Calculated properties

compound & system & method & remark & result \\
\hline
Fe single atom on suspended monolayer h-BN with a single V_N defect & adsorption from the upper side, 71 sheet atoms per supercell & r²SCAN+rVV10 & - & highest occupied level relative to vacuum on the atom side -3.84 eV; LUMO energy relative to the vacuum level on the atom's side -2.54 eV \\
the second transition state in the aqueous cleavage of the Zr-O bond of Zr(OH)3-OSi(OH)3 (a cluster model of a silicate of Zr) by H2O2 (keeping its O-O bond) & 3 further explicit waters, etchant at 1 mol/L, a path on which the metal first binds the new group; at this point: 3 H transfers & ωB97M-V/SMD//B3LYP-D4 & - & Wiberg index of the scissile Zr–O bond to the leaving group 0.65; IAO charge on the central Zr atom 1.72 e; net atomic charge of the leaving O from IAO population analysis -0.99 e \\
elementary step Al(C₂H₅)(CH₃)* → Al(CH₃)* + C₂H₅* on Al-terminated γ-phase TiAl(110) & - & harmonic transition-state theory on rev-vdW-DF2 & this method missed its lab check on barriers; no saddle, as the path falls straight to the products; a reactant or product has no intact minimum & log₁₀(k_−1/s⁻¹), reverse step, per site with θ = 1 for each reacting adsorbate, T = 300 °C 10.9 \\
H/Ge(110) surface, H-covered everywhere but the reaction site & reaction Ge2H6(g) → Ge2H5* + H* (dissociative adsorption) at two bonded surface atoms (bare Ge and bare Ge), 1.36 nm² simulation cell & HSE06-D3(BJ)//r²SCAN+rVV10 with a ωB97M-V cluster correction & r2SCAN+rVV10 missed its lab check on barriers & forward reaction barrier from the adsorbed state 0.86 eV; E_TS − E(separated reactants) 0.33 eV; E_a,rev 2.30 eV; overall energy barrier (largest rise from any state to a later one) 0.86 eV \\
BH₃* + Cl* → BH₂* + HCl* step on the (111) surface of Cu & - & optB88-vdW//rev-vdW-DF2 & the same calculation in rev-vdW-DF2 missed its lab check & reaction barrier referenced to the separately adsorbed reactants 1.65 eV \\
free-standing monolayer h-BN with a four-atom hole (one N and its three neighbours) whose 6 rim atoms each carry one H, plus one adsorbed Zn atom & adsorption minimum, periodically repeated 74-atom sheet & r²SCAN+rVV10 & - & highest occupied level relative to vacuum on the atom side -6.02 eV; LUMO energy relative to the vacuum level on the atom's side -1.54 eV \\
a-GaZnO (Ga:Zn = 1:2) & Zn atom (bonded to 4 O; 2.62 Å from the defect) at interstitial H (charge -1; as H on metal; nearest metals Zn at 1.7 Å, Zn at 1.7 Å, Zn at 2.6 Å, Ga at 2.6 Å and Zn at 3.4 Å) & LAK on r²SCAN geometries & such values missed their lab check; a learned potential made the glass; usually not the lowest form at this charge & ⁶⁷Zn NMR quadrupolar coupling parameter C_Q -33.2 MHz \\
fluorinated m-HfO₂(-111) with 18.3 F/nm² & reaction Hf* + 4 F* + HBr(g) → Hf vacancy + HfF3Br(g) + HF(g) at a top Hf atom (originally bonded to already come out onto the surface, 6.3 Å from its site, and has 6 F), 1.31 nm² supercell with the surface rebuilt & RPBE//r²SCAN+rVV10 & r2SCAN+rVV10 missed its lab check on which materials etch; the surface has many rebuilt forms, and lower ones may exist; the surface is metastable, as it has a lower form & overall reaction energy, normalized per atom removed 1.26 eV \\
iron–mercury neutral-atom pair in isolation & screened-to-unscreened ratio of the internuclear potential, for the lowest state found & scalar-relativistic r²SCAN & not checked against measurements & screening function at an interatomic distance of 1.4 Å 0.00154; screening function at an interatomic distance of 1.5 Å 0.00109; screening function at an interatomic distance of 1.6 Å 0.000760; screening function at an interatomic distance of 1.8 Å 0.000346; screening function at an interatomic distance of 2 Å 0.000136; screening function at an interatomic distance of 2.2 Å 3.55e-05 \\
P42/nmc-phase HfO₂ whose cation sites are 6.25% Dy and whose O sites are 1.56% vacant, the vacancies compensating the dopant & fully relaxed Hf₃₀Dy₂O₆₃ supercell, one special quasi-random structure & r²SCAN+rVV10 & not checked against measurements & shortest pseudocubic lattice parameter 5.066 Å; intermediate pseudocubic lattice parameter 5.075 Å; longest pseudocubic axis 5.154 Å \\
fluorinated bixbyite In2O3(111), with 3.4 F per nm² & reaction In(Me2amd)* + 2 F* → In vacancy + InF2(Me2amd)(g) (Me2amd = N,N'-dimethylacetamidinate) at a top In atom (originally bonded to 3 O and 3 F), 1.78 nm² cell & ωB97M-V//r²SCAN+rVV10 & not checked against measurements; a state may be metastable & energy to desorb the etch product 5.91 eV \\
a-InGaZnO₄ at a low density of 4.75 g/cm³ & Zn atom (bonded to 4 O; 3.63 Å from the defect) at interstitial H (charge -1; as a hydroxyl; nearest metals Zn at 2.5 Å, Zn at 2.5 Å, Zn at 3.2 Å, Ga at 3.6 Å and In at 3.6 Å) & r2SCAN & such values missed their lab check; a learned potential made the glass; metals trap two of the electrons, and in HSE06 such forms are almost never as stable as charge +1 & ⁶⁷Zn NMR quadrupolar coupling parameter C_Q -15.3 MHz; electric field gradient asymmetry parameter 0.39 \\